Task: estimate the vdW-DF3-opt2 result for cubic PtGaGe (space group F-43m, No. 216).
Answer: N(E) within ~0.2 eV of EF 0.336 states/eV per atom and avg. Fermi velocity vF 9.052 10⁵ m/s